Calculated properties

With r2SCAN, we obtain for Ag4TaNb3O12 [No. 229] (remark: doubtful: the cell and its end members may not have kept one structure) an enthalpy of mixing ΔH_mix from the Pm-3m end members AgTaO3 and AgNbO3 of 0.242 meV per atom.